Calculated properties

At the r2SCAN meta-GGA level, CuScAsCl in R3m shows a near-Fermi-level density of states (DOS, window half-width ≈ 0.2 eV) of 0.464 states/eV per atom, an average Fermi velocity of 3.862 10⁵ m/s, a degree of spin polarisation around E$_{F}$ of 39.63 % and a largest atomic spin magnetic moment of 0.231 μ_B.

According to r2SCAN+D3(BJ), Hf2TiSe6 in C2/m has a cell parameter a of 13.85 Å, a lattice constant b of 3.685 Å and a c-axis length of 8.857 Å.

According to PBEsol+D3(BJ), Cd$_{6}$Mg$_{5}$HgS$_{6}$Te$_{6}$ in P31m (remark: doubtful: it includes the strain energy of another functional's geometry) has an excess enthalpy over a mechanical mixture of P3m1 CdHgSTe and P3m1 CdMgSTe of 18.23 meV/atom.

At the HSE06@PBE level, a 2D form of W$_{2}$S$_{3}$Se in Cm (2L) (remark: doubtful) shows an E$_{vac}$ − E$_{VBM}$ of 5.7 eV.

At the optB88-vdW level, a 2D form of MoReSe$_{4}$ in Cm (number of layers: 1) shows a vacuum work function of 4.4 eV.

According to vdW-DF-C09, Se substituting for I in KI in Fm-3m (1 in 16) has a net magnetic moment of the simulation cell (spin only) of 1 μ_B and a largest atomic spin magnetic moment of 0.819 μ_B.

According to rev-vdW-DF2, a 2D form of gray As (number of layers: 1) has a calculated smallest direct gap of 1.902 eV. As measured, bulk As (black arsenic, Cmce) has a band gap of 0.3 eV (direct, bulk).

At the MACE-MPA-0+D3(BJ) (machine-learned potential) level, the (0001) surface of corundum-type In$_{2}$O$_{3}$ in R$\bar{3}$c (9.7 Å thick layer) shows a surface energy γ of 1.4 J m-2.

At the r2SCAN+rVV10 level, TaSnSe4 in P2/m shows a near-Fermi-level density of states (DOS, window half-width ≈ 0.4 eV) of 0.321 states/eV per atom.

At the SevenNet-0 (machine-learned potential) level, the (11$\bar{2}$0) surface of LiBaBi in P$\bar{6}$m2 (4.9 Å thick layer) shows a surface energy γ of 0.4 J m-2.

According to DFT (PBEsol), a N atom occupying an O lattice site in NiO in R$\bar{3}$m (substituted fraction x = 1/14) has a cell parameter a of 2.916 Å, a c-axis length of 7.075 Å, a mean dopant-site bond length (CN = 6) of 1.951 Å and a change in cell volume per atom of -0.678 %.

According to r2SCAN meta-GGA, a neutral Cd vacancy (next to 4 Te) in Mg2Cd2STe3 in Pmm2 (32-atom cell) has a mean outward displacement of first-shell atoms from the defect site of -0.262 Å and a max. displacement of host atoms of 0.307 Å.

At the optB88-vdW level, Sr2ZrTiO6 in I4/m shows a calculated largest spacing between adjacent energy levels near the Fermi level of 2.742 eV and a calculated E$_{LUMO}$ − E$_{HOMO}$ of 2.742 eV.

At the HSE06@PBE level, Na4TeO5 in P-1 shows a calculated band gap of 3.6 eV.

At the PBE+D3(BJ) level, NbVW$_{2}$S$_{7}$Se in Pm shows a formation energy from the elements of -1.0 eV/atom.

According to r2SCAN meta-GGA, the neutral Ba self-interstitial in BaPbHf$_{2}$O$_{6}$ in Pmm2 (30 atoms per supercell) has a calculated largest spacing between adjacent energy levels near the Fermi level of 1.207 eV and a calculated E$_{LUMO}$ − E$_{HOMO}$ of 0.464 eV.

According to r2SCAN+rVV10, the (001) surface of η-AuSn$_{4}$ in Ccce (13.0 Å thick layer) (remark: doubtful: it includes the strain energy of another functional's geometry) has a surface energy γ of 0.7 J m-2.

According to LAK, In2Ga2P3As in R3m has a calculated largest spacing between adjacent energy levels near the Fermi level of 0.940 eV and a calculated E$_{LUMO}$ − E$_{HOMO}$ of 0.940 eV.

According to HSE06@PBE, the (100) surface of ZnSiO$_{3}$ in C2/m (5.9 Å thick layer) has an electron affinity χ of 3.8 eV.

According to DFT (PBE), the (010) surface of NiCu$_{2}$ in Immm (7.2 Å thick layer) has a vacuum work function of 4.7 eV.

At the DFT-LDA level, a Sn atom occupying an Al lattice site (next to 1 Cu and 6 Pt) in Pt$_{3}$CuAl$_{4}$ in R3 (25% Sn substitution) shows a near-Fermi-level density of states (DOS, window half-width ≈ 0.4 eV) of 0.296 states/eV per atom.

According to PBE+D3(BJ), MoSSe in P6$_{3}$mc has a cell parameter a of 3.212 Å, a c-axis length of 12.37 Å, a density of 6.221 g/cm^3, an average distance from each atom to its closest neighbor of 2.444 Å and a mean interlayer spacing ⟨d⟩ of 6.185 Å.

At the DFT (PBE) level, La$_{2}$YLuO$_{6}$ in Cm (remark: doubtful) shows a harmonic average of the effective mass of holes over crystal directions of 1.162 m_e.

At the DFT (PBE) level, AlB2-type TiB$_{2}$ in P6/mmm shows a near-Fermi-level density of states (DOS, window half-width ≈ 0.4 eV) of 0.135 states/eV per atom, a direction-averaged ω$_{p}$ of 3.557 eV, a bare in-plane plasma frequency ω$_{p}$,ab of 3.660 eV, a Drude plasma frequency for light polarized along c of 3.342 eV, a ⟨ρλ⟩ (orientational average) of 23.16 10⁻¹⁶ Ω m² and a ρλ perpendicular to the c-axis of 21.08 10⁻¹⁶ Ω m².